Calculated properties

Compound & Symmetry & System & Method & Remark & Result \\
\hline
Ni$_5$Al$_3$ & No. 65 & randomly distributed substitutional Al on Ni sites, c = 6.2/100 per lattice site, or 10% relative to Ni sites only & DFT (PBEsol) & - & typical nearest-neighbor distance d(Al–Al) 2.64 Å; typical distance d(Al–Ni) to the closest Ni atom 2.40 Å; typical nearest-neighbor distance d(Ni–Ni) 2.51 Å \\
TaN & Fm-3m & randomly placed Al atoms on Ta sites, 2.9 per 100 lattice sites, or 6% of the Ta sites & DFT (PBEsol) & the perfect host distorts too & typical nearest-neighbor distance d(Al–Al) 3.81 Å; typical distance d(Al–Ta) to the closest Ta atom 3.05 Å; typical distance d(Al–N) to the closest N atom 1.98 Å; typical nearest-neighbor distance d(Ta–Ta) 2.85 Å; typical distance d(Ta–N) to the closest N atom 2.17 Å; typical nearest-neighbor distance d(N–N) 2.86 Å \\
nickel monoaluminide (NiAl) & No. 221 & anti-site disordering, degree of long-range order η = 0.51, 1 for perfect order, 0 for a random alloy & DFT (PBEsol) & a cell changed shape, which a film might not allow & typical nearest-neighbor distance d(Al–Al) 2.61 Å; typical distance d(Al–Ni) to the closest Ni atom 2.39 Å; typical nearest-neighbor distance d(Ni–Ni) 2.52 Å \\
ScAl & No. 221 & anti-site disordering, degree of long-range order η = 0.75, 1 for perfect order, 0 for a random alloy & DFT (PBEsol) & - & typical nearest-neighbor distance d(Al–Al) 2.83 Å; typical distance d(Al–Sc) to the closest Sc atom 2.86 Å; typical nearest-neighbor distance d(Sc–Sc) 3.06 Å \\
rhodium aluminide (RhAl) & No. 221 & randomly distributed substitutional Rh on Al sites, c = 11.8/100 per lattice site, or 24% relative to Al sites only & DFT (PBEsol) & a cell changed shape, which a film might not allow & typical nearest-neighbor distance d(Al–Al) 2.92 Å; typical distance d(Al–Rh) to the closest Rh atom 2.51 Å; typical nearest-neighbor distance d(Rh–Rh) 2.63 Å \\
IrAl & No. 221 & random distribution of aluminum vacancies, c = 6.1/100 per lattice site, or 12% relative to Al sites only & DFT (PBEsol) & - & typical nearest-neighbor distance d(Al–Al) 2.92 Å; typical distance d(Al–Ir) to the closest Ir atom 2.53 Å; typical nearest-neighbor distance d(Ir–Ir) 2.92 Å \\
amorphous phase of ZrAl & - & generated by melt quenching & DFT (PBEsol) & a learned potential made the glass & typical d$_{NN}$(Al–Al) 2.62 Å; characteristic distance from Al to its nearest Zr neighbour 2.80 Å; typical d$_{NN}$(Zr–Zr) 3.02 Å \\
CuAl & No. 12 & anti-site disordering, degree of long-range order η = 0.00, 1 for perfect order, 0 for a random alloy & DFT (PBEsol) & the lattice partly rebuilt itself on relaxing; a cell changed shape, which a film might not allow; not fully relaxed & typical nearest-neighbor distance d(Al–Al) 2.67 Å; typical distance d(Al–Cu) to the closest Cu atom 2.46 Å; typical nearest-neighbor distance d(Cu–Cu) 2.48 Å \\
Mo3Al & Pm-3n & randomly placed Mo atoms on Al sites, 6.2 per 100 lattice sites, or 25% of the Al sites & DFT (PBEsol) & - & typical nearest-neighbor distance d(Al–Al) 4.24 Å; typical distance d(Al–Mo) to the closest Mo atom 2.74 Å; typical nearest-neighbor distance d(Mo–Mo) 2.46 Å \\
AuAl & No. 11 & randomly distributed substitutional Au on Al sites, c = 6.0/100 per lattice site, or 12% relative to Al sites only & DFT (PBEsol) & the perfect host distorts too; a cell changed shape, which a film might not allow & typical nearest-neighbor distance d(Al–Al) 2.91 Å; typical distance d(Al–Au) to the closest Au atom 2.57 Å; typical nearest-neighbor distance d(Au–Au) 2.83 Å \\
ditantalum nitride (Ta$_2$N) & No. 164 & randomly distributed substitutional Al on Ta sites, c = 6.1/100 per lattice site, or 9% relative to Ta sites only & DFT (PBEsol) & - & typical nearest-neighbor distance d(Al–Al) 3.37 Å; typical distance d(Al–N) to the closest N atom 2.14 Å; typical distance d(Al–Ta) to the closest Ta atom 2.83 Å; typical nearest-neighbor distance d(N–N) 3.01 Å; typical distance d(N–Ta) to the closest Ta atom 2.14 Å; typical nearest-neighbor distance d(Ta–Ta) 2.93 Å \\
ruthenium aluminide (RuAl) & No. 221 & anti-site disordering, degree of long-range order η = 0.75, 1 for perfect order, 0 for a random alloy & DFT (PBEsol) & - & typical nearest-neighbor distance d(Al–Al) 2.71 Å; typical distance d(Al–Ru) to the closest Ru atom 2.53 Å; typical nearest-neighbor distance d(Ru–Ru) 2.65 Å \\
iridium (Ir) & No. 225 & randomly distributed substitutional Al on Ir sites, 12.0 for every 100 atomic sites of the perfect crystal & DFT (PBEsol) & - & typical nearest-neighbor distance d(Al–Al) 2.82 Å; typical distance d(Al–Ir) to the closest Ir atom 2.66 Å; typical nearest-neighbor distance d(Ir–Ir) 2.68 Å \\
metallic rhodium (Rh) & No. 225 & randomly distributed substitutional Al on Rh sites, 2.9 for every 100 atomic sites of the perfect crystal & DFT (PBEsol) & - & typical nearest-neighbor distance d(Al–Al) 4.16 Å; typical distance d(Al–Rh) to the closest Rh atom 2.65 Å; typical nearest-neighbor distance d(Rh–Rh) 2.66 Å \\